atomic N adsorbed on α-quartz SiO2(0001) with 9.7 F per nm², at an adsorbate coverage of 0.70 per square nanometre by r2SCAN+rVV10 (remark: at best metastable, as a reacted form is lower in r2SCAN+rVV10) -> shortest nonbonded N···Si distance between adsorbate N and surface Si 3.46 Å